First-principles data

r2SCAN run on tetragonal Ca2MgZn4Ge3 (P-4m2), silver on the magnesium site, 1-in-4 replacement finished: density of electronic states g(E) within roughly 0.4 eV on either side of the Fermi level = 0.196 states/eV per atom
r2SCAN+D3(BJ) run on hexagonal Au2Sb (P63/mmc), tin on the antimony site, 1-in-8 replacement finished: density of electronic states g(E) within roughly 0.4 eV on either side of the Fermi level = 0.353 states/eV per atom
HSE06+D3(BJ) run on monoclinic Hf3Ta2S2Se8 (Cm), neutral vacant hafnium site (site 3 of 3), cell size N_atoms = 30 finished: density of electronic states g(E) within roughly 0.4 eV on either side of the Fermi level = 0.160 states/eV per atom
r2SCAN run on orthorhombic Zr5Rh2Pt (Fmmm), neutral platinum-on-zirconium antisite (15-fold site), cell size N_atoms = 32 finished: density of electronic states g(E) within roughly 0.4 eV on either side of the Fermi level = 0.930 states/eV per atom
r2SCAN+SOC run on monoclinic SrPd2Zn (C2/m), neutral palladium-on-strontium antisite (20-fold site), cell size N_atoms = 36 finished: density of electronic states g(E) within roughly 0.4 eV on either side of the Fermi level = 0.290 states/eV per atom
optB88-vdW run on monoclinic WMo3P6As2 (Cm), silicon on the phosphorus site (site 2 of 6), 1-in-18 replacement finished: density of electronic states g(E) within roughly 0.4 eV on either side of the Fermi level = 0.224 states/eV per atom
r2SCAN+rVV10 run on monoclinic YPd4Zn8 (C2/m) finished: density of electronic states g(E) within roughly 0.4 eV on either side of the Fermi level = 0.416 states/eV per atom
revTPSS run on GeSi8C3 (Pmm2) finished: density of electronic states g(E) within roughly 0.4 eV on either side of the Fermi level = 0.116 states/eV per atom
GAM run on monoclinic Sr5AgO6 (C2/m), neutral vacant oxygen site (site 1 of 2), cell size N_atoms = 36 finished: density of electronic states g(E) within roughly 0.4 eV on either side of the Fermi level = 0.377 states/eV per atom
r2SCAN run on hexagonal LaPd4B (P6/mmm) finished: density of electronic states g(E) within roughly 0.4 eV on either side of the Fermi level = 0.366 states/eV per atom
PBEsol run on monoclinic Be4HfZr (C2/m) finished: density of electronic states g(E) within roughly 0.4 eV on either side of the Fermi level = 0.633 states/eV per atom, mixing enthalpy with respect to P6/mmm Be2Hf and P6/mmm Be2Zr = 0.354 meV per atom
rVV10 run on Ta2PdS6 (C2/m), V substituting for Ta, 25% V finished: density of electronic states g(E) within roughly 0.4 eV on either side of the Fermi level = 0.184 states/eV per atom